Q: What does DFT (PBEsol) give for orthorhombic MgGa₂SnN₄ (Pmm2, #25)?
A: The formation enthalpy is -0.5 eV per atom.

Q: What does DFT (r2SCAN) give for NaLi3Sn2O6 (P1)?
A: The low-frequency dielectric constant is 8.

Task: estimate the DFT (r2SCAN) result for monoclinic Ca₂Ti₂SnSiO₁₀ (C2, #5) (remark: doubtful: the cell and its end members may not have kept one structure).
Answer: mixing energy relative to CaTiSiO₅ and CaTiSnO₅ in the C2/c structure 13.43 meV atom⁻¹

As measured, unstrained YCuO2 (phase not stated) has an optical gap of 3.5 eV.
Task: estimate the vdW-DF3-opt1 result for delafossite YCuO2 (R-3m) (+2% biaxial strain in the (11-20) plane, other dimensions held).
Answer: calculated band gap Eg 2.6 eV

Task: estimate the r²SCAN-L result for trigonal Sn₂Sb₂STe₄ (P-3m1, #164) (remark: doubtful: the gap is so narrow that the bands may be inverted).
Answer: electron effective mass m* 0.13 m₀

Q: What does PET-OMat-S (machine-learned potential) give for tetragonal MoCo (P4/mmm, #123) (+1% isotropic strain within the (001) plane)?
A: The E_strain is 3.313 meV atom⁻¹ and the mean in-plane stress (negative in compression) is 4.034 GPa.

Q: What does DD-r²SCANH+SOC give for monoclinic Y₄TeSe₃At₄ (Cm, #8)?
A: The calculated band gap Eg is 2.5 eV.

Task: estimate the SG4 result for trigonal In₆P₃AsSb₂ (P3m1, #156) (uniaxial strain ε = -1% along [1-100]).
Answer: cell volume per atom 29 Å^3/atom

Q: What does DFT (PBEsol) give for tetragonal LaFeC (P4/nmm, #129)?
A: The DOS near EF (about ±0.4 eV) is 0.986 states/eV per atom and the maximum phonon frequency at Γ (simulation cell) is 566.2 cm⁻¹.

Q: What does HSE12 give for orthorhombic Mg₃TaN₃ (Cmcm, #63) (+2% (100) biaxial strain, out-of-plane dimension fixed)?
A: The calculated band gap Eg is 0.3 eV.

Task: estimate the DFT (LDA) result for tetragonal Hf₄Ge₄SeS₃ (I4mm, #107).
Answer: formation enthalpy -1.2 eV per atom

Q: What does MACE-MPA-0 (machine-learned potential) give for cubic RbKNaSb (F-43m, #216)?
A: The formation enthalpy is -0.4 eV per atom.